- SrMg2AlGe (strontium magnesium aluminum germanide) in No. 107: PET-MAD-S 1.6 (machine-learned potential) volume 24 Å³ per atom
- Ba2NaO6At in No. 225: PET-MAD-S 1.6 (machine-learned potential) volume 15 Å³ per atom
- TiWSi2C4 in No. 156, ordered P3m1 structure with 10% unlike-atom pairs: GGA-PBEsol volume 12 Å³ per atom
- C3Si7 in No. 8, +0.8% equibiaxial strain in (001): r²SCAN volume 14 Å³ per atom